Simulation summary

When ZrRhP (space group F-43m, cubic) is calculated with r²SCAN, the computed band gap is 1.61 eV. When HoAgPF (space group P4/nmm, tetragonal) is calculated with r²SCAN, the volume is 16.2 Å³ per atom.